Simulation summary

| Compound | Symmetry | Case | Theory | Calculated band gap [eV] |
|---|---|---|---|---|
| Ga₄As₃Bi | P4̄3m, #215 | - | DFT-HSE06 | 0.3 |
| C₂₂H₁₄N₂ | P2₁/c, #14 | at 2 GPa | SCC-DFTB+LJ (tight binding) | 2.5 |